First-principles data

Task: estimate the one-shot HSE06 on r2SCAN+rVV10 orbitals and geometries result for bulk zinc blende (F-43m) GaN (remark: not checked against measurements).
Answer: energy above the bulk wurtzite phase (P63mc) 17.9 meV per cation